First-principles data

Within rSCAN, PdPt (Imma, orthorhombic) (remark: doubtful) is found to have a density of states within about 0.4 eV of the Fermi level of 1.519 states/eV per atom.

SnGeO4 (P-421m) was studied in rigid-ion Morse (force field), where its bulk modulus equals 244 GPa.

Within PBE, AlGa2N3 (Cm, monoclinic) (-4.5% biaxial strain in the (100) plane) is found to have a volume of 10.7 Å³ per atom.

Within PBE, zinc-blende InP (F-43m, cubic) is found to have a mean electron effective mass of 0.06 electron masses. As measured, InP (F-43m) has an electron mass of 0.08 m_e (300 K).

Within LDA, MoReS3Se (P3m1, trigonal) (remark: doubtful: it includes the strain energy of another functional's geometry) is found to have a formation energy of -0.73 eV per atom.

NbTaCN (P4/mmm, tetragonal) was studied in PET-OMAD-S (machine-learned potential) (remark: without LO-TO splitting), where its highest zone-center phonon frequency equals 572 cm⁻¹.

MoWAl (Imm2, orthorhombic) (at 8 GPa) was studied in WC, where its density of states within about 0.2 eV of the Fermi level equals 0.623 states/eV per atom and its mean Fermi velocity equals 4.962 10⁵ m/s.

Within PBE+D3(BJ), AlB7P8 (P-6m2, hexagonal) (at 6 GPa) is found to have a lattice constant a of 6.530 Å, a lattice constant c of 6.123 Å, a density of 2.574 g/cm³, a mean distance to the nearest neighbour of 1.864 Å, a shortest distance from Al to its first shell of neighbours of 2.092 Å and a longest distance from Al to its first shell of neighbours of 2.092 Å.

MnY2BaO5 (Immm, orthorhombic) (-1.6% uniaxial strain along [100]) was studied in PBEsol, where its net magnetic moment equals 0.45 μB per atom.

cubic TiLaO3 (+1.2% biaxial strain in the (001) plane) was studied in PET-MAD-S 1.6 (machine-learned potential), where its energy relative to the unstrained cell equals 3.576 meV/atom and its mean in-plane stress, positive in tension equals 3.890 GPa.

Within PBEsol, Al2YScO6 (I-42m, tetragonal) is found to have a hole mass (harmonic mean over directions) of 1.059 m_e.

Hg4SeTe3 (P-43m) (-2.4% uniaxial strain along [111]) was studied in Stillinger-Weber (force field), where its volume equals 32.0 Å³ per atom.

ZB GaAs (-2.4% biaxial strain in the (001) plane) was studied in GLLB-SC, where its hole mass (harmonic mean over directions) equals 0.085 m_e. As measured, unstrained GaAs (zinc blende, F-43m) has a hole mass of 0.5 m_e.

Within r²SCAN, Ga3As2Sb (P3m1, trigonal) (on the lattice of In3As2Sb) is found to have a density of states within about 0.2 eV of the Fermi level of 0.043 states/eV per atom, a shear modulus (Hill average) of 27.51 GPa, a Young's modulus (Hill average) of 55.24 GPa, an elastic constant C11 of 55.99 GPa, an elastic constant C12 of 1.31 GPa and an elastic constant C13 of -1.96 GPa.

Within PBEsol, Cs2CO3 (P6_3/mcm, hexagonal) is found to have a mean electron effective mass of 0.58 electron masses.

NbTiBa2O6 (P4/mmm, tetragonal) (at 2.5 GPa) was studied in MACE-MPA-0 (machine-learned potential) (remark: without LO-TO splitting), where its highest zone-center phonon frequency equals 484 cm⁻¹.